{"compound": "InSbSe3", "space_group": "Pnma", "system": "Sb(3d5/2) photoemission peak", "method": "HSE06 hybrid DFT", "BE relative to the VBM [eV]": 525.69}
{"compound": "Sc8Te", "space_group": "P-62m", "method": "r2SCAN meta-GGA", "frequency of the highest phonon mode [cm-1]": 256, "⟨ωph⟩ [cm-1]": 165, "ΘD from the first moment of the phonon DOS [K]": 317, "largest phonon band gap [cm-1]": 0, "E_ZPE [meV/atom]": 30.7, "specific heat at constant volume at 298 K [J/g·K]": 0.435}